{"formula": "Si dangling bond back-bonded to three O atoms near the SiO2/Si(001) interface", "case": "3.1 Å into the amorphous SiO2 from interface 1, total charge 0, reaction: Si• + HCl → Si-Cl + H", "xc": "r²SCAN+rVV10 + transition-state theory with a kT/h prefactor", "remark": "one path at one site in one model; not checked against measurements", "lg(kf/s⁻¹), ZPE-corrected, at 125 °C": 8.4, "lg(kf/s⁻¹), ZPE-corrected, at 400 °C": 10.5, "log10(k_reverse [s⁻¹]) at 125 °C, incl. ZPE": 2.5, "log10(k_reverse [s⁻¹]) at 400 °C, incl. ZPE": 7.0}
{"formula": "missing O atom near the interface of amorphous La2O3 with amorphous SiO2", "case": "0.8 Å into the amorphous La2O3 from interface 2, total charge +1, reaction: H in the O vacancy → the vacancy + H on a nearby anion", "xc": "HSE06 + transition-state theory with a kT/h prefactor", "remark": "one path at one site in one model; not checked against measurements", "lg(kf/s⁻¹), ZPE-corrected, at 125 °C": -4.7, "lg(kf/s⁻¹), ZPE-corrected, at 400 °C": 2.7, "log10(k_reverse [s⁻¹]) at 125 °C, incl. ZPE": 8.2, "log10(k_reverse [s⁻¹]) at 400 °C, incl. ZPE": 10.3}
{"formula": "V_O defect in the interface region of Al2O3 on Si(001)", "case": "0.5 Å into the amorphous Al2O3 from interface 2, the lower (001) face of Si against Al2O3, total charge +1, reaction: H in the O vacancy → the vacancy + H on a nearby anion", "xc": "HISS + transition-state theory with a kT/h prefactor", "remark": "one path at one site in one model; not checked against measurements", "lg(kf/s⁻¹), ZPE-corrected, at 125 °C": -7.8, "lg(kf/s⁻¹), ZPE-corrected, at 400 °C": 0.9}
{"formula": "a Si dangling bond (backed by three Si) near the interface of HfO2 on Si(001)", "case": "0.7 Å into the Si from interface 2, the lower (001) face of Si against HfO2, total charge 0, reaction: Si-H + HF → Si-F + H2", "xc": "RPBE + transition-state theory with a kT/h prefactor", "remark": "one path at one site in one model; not checked against measurements", "lg(kf/s⁻¹), ZPE-corrected, at 125 °C": -4.6, "lg(kf/s⁻¹), ZPE-corrected, at 400 °C": 2.8, "log10(k_reverse [s⁻¹]) at 125 °C, incl. ZPE": -14.1, "log10(k_reverse [s⁻¹]) at 400 °C, incl. ZPE": -2.8}
{"formula": "N DB with two Ga back bonds and one Al back bond near the Si3N4/Al0.25Ga0.75N interfaces on the polar faces", "case": "0.9 Å into the Al0.25Ga0.75N from interface 2, the N face, (000-1), of Al0.25Ga0.75N against Si3N4, total charge 0, reaction: N-H + H′2 → N-H′ + HH′", "xc": "r²SCAN+rVV10 + transition-state theory with a kT/h prefactor", "remark": "one path at one site in one model; not checked against measurements", "lg(kf/s⁻¹), ZPE-corrected, at 125 °C": -12.5, "lg(kf/s⁻¹), ZPE-corrected, at 400 °C": -1.9, "log10(k_reverse [s⁻¹]) at 125 °C, incl. ZPE": -12.5, "log10(k_reverse [s⁻¹]) at 400 °C, incl. ZPE": -1.9}
{"formula": "a regular Al-O bond near the interface of amorphous Al2O3 on amorphous SiO2", "case": "0.6 Å into the amorphous Al2O3 from interface 1, total charge 0, reaction: among the atoms of Al-O + HF, a step that breaks Al-O, Al-O, Al-F and O-H and forms Al-F, Al-F, O-H and O-H", "xc": "r²SCAN+rVV10 + transition-state theory with a kT/h prefactor", "remark": "one path at one site in one model; a more direct path may be much lower; not checked against measurements", "lg(kf/s⁻¹), ZPE-corrected, at 125 °C": -20.1, "lg(kf/s⁻¹), ZPE-corrected, at 400 °C": -6.4, "log10(k_reverse [s⁻¹]) at 125 °C, incl. ZPE": -14.6, "log10(k_reverse [s⁻¹]) at 400 °C, incl. ZPE": -3.1}
{"formula": "missing O atom near the interface of amorphous Hf0.5Zr0.5O2 with amorphous SiO2", "case": "1.9 Å into the amorphous SiO2 from interface 1, total charge 0, reaction: Si-Si + H2 → Si-H + H-Si", "xc": "r²SCAN + transition-state theory with a kT/h prefactor", "remark": "one path at one site in one model; may include a change elsewhere in the stack; not checked against measurements", "lg(kf/s⁻¹), ZPE-corrected, at 125 °C": -21.4, "lg(kf/s⁻¹), ZPE-corrected, at 400 °C": -7.2, "log10(k_reverse [s⁻¹]) at 125 °C, incl. ZPE": -11.8, "log10(k_reverse [s⁻¹]) at 400 °C, incl. ZPE": -1.5}
{"formula": "a Si dangling bond (backed by three Si) near the interface of HfSiO4 on Si(001)", "case": "0.6 Å into the Si from interface 1, the upper (001) face of Si against HfSiO4, total charge 0, reaction: Si-H → bare Si + H on a nearby anion", "xc": "r²SCAN + transition-state theory with a kT/h prefactor", "remark": "one path at one site in one model; the same calculation in HSE06 missed its lab check", "lg(kf/s⁻¹), ZPE-corrected, at 125 °C": -10.2, "lg(kf/s⁻¹), ZPE-corrected, at 400 °C": -0.5}
{"formula": "two-Si-backed N dangling-bond trap near the Si3N4-on-Si(001) interface", "case": "3.0 Å into the amorphous Si3N4 from interface 1, total charge 0, reaction: N-H + H′2 → N-H′ + HH′", "xc": "r²SCAN + transition-state theory with a kT/h prefactor", "remark": "one path at one site in one model; not checked against measurements", "lg(kf/s⁻¹), ZPE-corrected, at 125 °C": -12.3, "lg(kf/s⁻¹), ZPE-corrected, at 400 °C": -1.8}
{"formula": "AsGaIn≡As• centre near the interface of Al2O3 on As-terminated In0.5Ga0.5As(001)", "case": "1.4 Å into the In0.5Ga0.5As from interface 2, the lower As-terminated (001) face of In0.5Ga0.5As against Al2O3, total charge 0, reaction: among the atoms of As-H + HF, a step that breaks As-H, As-H and Al-F and forms As-F and H-H", "xc": "HSE06 + transition-state theory with a kT/h prefactor", "remark": "one path at one site in one model; a more direct path may be much lower; an end point may not be fully relaxed; more than one step, with one saddle converged; not checked against measurements", "lg(kf/s⁻¹), ZPE-corrected, at 125 °C": -15.3, "lg(kf/s⁻¹), ZPE-corrected, at 400 °C": -3.5}
{"formula": "near-interface Ga dangling bond with three N back-bonds at Al2O3/Al0.25Ga0.75N(0001)", "case": "0.9 Å into the Al0.25Ga0.75N from interface 1, the Ga face, (0001), of Al0.25Ga0.75N against Al2O3, total charge 0, reaction: Ga-H → bare Ga + H on a nearby anion", "xc": "HSE06 + transition-state theory with a kT/h prefactor", "remark": "one path at one site in one model; not checked against measurements", "lg(kf/s⁻¹), ZPE-corrected, at 125 °C": -17.9, "lg(kf/s⁻¹), ZPE-corrected, at 400 °C": -5.1, "log10(k_reverse [s⁻¹]) at 125 °C, incl. ZPE": 4.8, "log10(k_reverse [s⁻¹]) at 400 °C, incl. ZPE": 8.4}
{"formula": "native O atom near the interface of amorphous SiO2 on beta-Ga2O3(-201)", "case": "5.7 Å into the amorphous SiO2 from interface 1, total charge +1, reaction: O-H → H on another O, sought towards the channel's middle", "xc": "HSE06 + transition-state theory with a kT/h prefactor", "remark": "one path at one site in one model; not checked against measurements", "lg(kf/s⁻¹), ZPE-corrected, at 125 °C": -0.1, "lg(kf/s⁻¹), ZPE-corrected, at 400 °C": 5.4, "log10(k_reverse [s⁻¹]) at 125 °C, incl. ZPE": 2.5, "log10(k_reverse [s⁻¹]) at 400 °C, incl. ZPE": 7.0}